Computed values

- LuYSi$_2$O$_7$ (C2): vdW-DF2 orientationally averaged effective hole mass (harmonic average) 2.721 m0
- BiSbSTe$_2$ (R3m), (0001) biaxial strain, ε = -2.4%: DFT (LDA) orientationally averaged effective hole mass (harmonic average) 0.224 m0